{"compound": "BaPd2InGa", "space_group": "P4/nmm", "method": "r2SCAN", "ωp [eV]": 4.73, "√⟨v_F²⟩ [×10⁵ m/s]": 6.06, "electrical resistivity times electron MFP [×10⁻¹⁶ Ω m²]": 14.0, "lowest plasma frequency ωp [eV]": 3.72, "Drude plasma energy (maximum over directions) [eV]": 5.16, "ρ0λ along the best axis [×10⁻¹⁶ Ω m²]": 11.3}
{"compound": "RbSeS4", "space_group": "P-1", "method": "r2SCAN+rVV10", "avg. Bader vol. (Rb) [Å^3]": 28.0, "avg. Bader vol. (Se) [Å^3]": 29.5, "avg. Bader vol. (S) [Å^3]": 27.4}
{"compound": "LiFeAlF6", "space_group": "P42nm", "method": "r2SCAN+U", "fully spin-polarised energy range at the top of the valence band [eV]": 1.86, "energy separation between the spin-up and spin-down conduction band minima [eV]": 0.56}
{"compound": "Hf3Ru3GeAs2", "space_group": "P-62m", "method": "r2SCAN", "imaginary dielectric function ε2 (interband only) at 3 eV": 21, "imaginary dielectric function ε2 (interband only) at 5 eV": 10}
{"compound": "La4AsSeS2", "space_group": "P2/m", "method": "r2SCAN+rVV10", "imaginary dielectric function ε2 (interband only) at 0.5 eV": 40, "imaginary dielectric function ε2 (interband only) at 0.75 eV": 8.9, "imaginary dielectric function ε2 (interband only) at 1 eV": 3.6, "imaginary dielectric function ε2 (interband only) at 1.25 eV": 2.1, "imaginary dielectric function ε2 (interband only) at 1.5 eV": 1.4, "imaginary dielectric function ε2 (interband only) at 2 eV": 1.4}
{"compound": "C40 vanadium digermanide", "method": "r2SCAN", "λ at the reflectance dip [nm]": 430, "dip reflectance [%]": 48}
{"compound": "ZnInAlO4", "space_group": "Cmcm", "method": "r2SCAN", "bulk/shear modulus ratio": 2.52, "vl [km/s]": 6.93, "S-wave velocity VS [km/s]": 3.53, "average elastic wave velocity vm [km/s]": 3.96, "Debye temperature (ΘD) [K]": 522, "glass limit of κ_lat [W/(m K)]": 1.5}
{"compound": "MgAu6Ge2", "space_group": "C2/m", "method": "r2SCAN", "unscreened free-carrier plasma energy ħω_p [eV]": 5.75, "smallest eigenvalue of the unscreened plasma frequency tensor [eV]": 5.54, "lowest bulk plasmon energy [eV]": 10.85, "localised surface plasmon Q factor (−ε1/ε2) for 633 nm light": 0.63, "solar absorptance αs (opaque) [%]": 30, "luminous transmittance T_lum for a 10 nm thin film [%]": 24}
{"compound": "ZnSiP", "space_group": "C2/m", "method": "r2SCAN shifted to the HSE06 gap", "calculated excess of the optical onset over the energy gap [eV]": 0.80, "lowest photon energy with direct absorption coefficient α_dir ≥ 10 μm⁻¹ [eV]": 2.80, "α at 589 nm (direct transitions only) [per μm]": 2.9, "ideal solar cell efficiency η (thickness L = 0.5 μm, direct absorption) [%]": 11.4}
{"compound": "Ag2PbHgCl6", "space_group": "R3", "method": "r2SCAN+rVV10", "calculated smallest valence-to-conduction band separation at the same k-point [eV]": 2.24, "calculated band gap with SOC [eV]": 1.92}
{"compound": "Sc2Pt2Ga3Al", "space_group": "Cm", "method": "r2SCAN", "imaginary dielectric function ε2 (interband only) at 0.5 eV": 43, "imaginary dielectric function ε2 (interband only) at 0.75 eV": 27, "imaginary dielectric function ε2 (interband only) at 1 eV": 24, "imaginary dielectric function ε2 (interband only) at 1.25 eV": 23, "imaginary dielectric function ε2 (interband only) at 1.5 eV": 27, "imaginary dielectric function ε2 (interband only) at 2 eV": 21}
{"compound": "ZrNiSiP", "space_group": "P4/nmm", "method": "r2SCAN", "avg. Bader vol. (Zr) [Å^3]": 13.3, "avg. Bader vol. (Ni) [Å^3]": 10.5, "avg. Bader vol. (Si) [Å^3]": 17.9, "avg. Bader vol. (P) [Å^3]": 17.1}